Calculated properties

Calculations on CaLaSn (P4/nmm) with r2SCAN yield an enthalpy of formation of -0.74 eV/atom.